Calculated properties

Calculations on the lanthanum iridium oxide LaIrO5 (C2/c) with HSE06 yield a formation energy of -1.42 eV per atom.

With HSE06, we obtain for the (100) surface of Tl2MnSnTe4 (I-42m) (4.2 Å film) (remark: not the ground state) a surface energy of 0.16 J/m².

Calculations on a (100) slab of barium manganese ruthenium phosphide BaMnRuP2 (I-4m2) (7.8 Å thick film) with PBEsol+DMFT yield a largest lasting moment of a d shell in the paramagnet of 3.191 μB and a largest instantaneous moment of a d shell of 3.392 μB.

Calculations on a neutral tellurium vacancy (site 5 of 5) in lanthanum bismuth telluride La4BiTe7 (P-4m2) (24 atoms per supercell, pure elements as reference) with HSE06 (remark: doubtful: it includes the strain energy of another functional's geometry) yield a formation energy of 3.71 eV.